When the O-O pair (O_C–O_C) in cubic diamond (C) (charge -1, spin 1/2, about Cs symmetry, nucleus: C with 4 C at 1.53 to 1.55 Å, 2.35 Å from the atom with the most spin) is calculated with DD-PBE0 on HSE06 geometries, the ¹³C Fermi contact term a is 28.0 MHz, the dipolar ¹³C hyperfine coupling constant T (A∥ = a_iso + 2T) is 2.64 MHz and the atomic spin population (Voronoi partitioning) is 0.025 electrons.
When the N-vacancy pair (N_C–Vac_Si) in 3C-SiC (3C polytype, charge -1, spin 1, about C3v symmetry, nucleus: C with 4 Si at 1.87 to 1.91 Å, 2.97 Å from the atom with the most spin, mean of 3 alike) is calculated with DD-PBE0 on HSE06 geometries, the ¹³C Fermi contact term a is 5.44 MHz, the dipolar ¹³C hyperfine coupling constant T (A∥ = a_iso + 2T) is 1.42 MHz and the atomic spin population (Voronoi partitioning) is 0.025 electrons.